Crystal; Symmetry; Method; Permittivity at 633 nm (ε1); Permittivity at 633 nm (ε2)
Hf3CuSi3; C2/m; DFT (r2SCAN); 3.8; 22
Mg6Al7; R-3m; DFT (r2SCAN); -38; 21
BaMgZnAl2; Imm2; DFT (r2SCAN); -1.8; 24
Sc4In2CN; P-3m1; DFT (r2SCAN); 0.49; 13
NiPd4Zn5; P4/mmm; DFT (r2SCAN); -5.4; 11
Ca2MgZn6; P-3m1; DFT (r2SCAN); -21; 11
ZrAsP; P4/nmm; DFT (r2SCAN); 13; 26
Y4NiGe8; Pmm2; DFT (r2SCAN); 0.29; 18
Cr2Pt6B; Fm-3m; DFT (r2SCAN); -1.6; 32
Zr6CoSi2; P-62m; DFT (r2SCAN); -0.76; 18
Ca3Pd8Sb; R3m; DFT (r2SCAN); -4.7; 18
beta-YbAlB4; -; DFT (r2SCAN); 0.96; 11
Fe2RhPd; P4/mmm; DFT (r2SCAN); 3.5; 28
LaNi5Cu7; Imm2; DFT (r2SCAN); -4.1; 20
Pd5Te; C2/m; DFT (r2SCAN); -7.0; 20
Pt5Ag3; C2/m; DFT (r2SCAN); -14; 18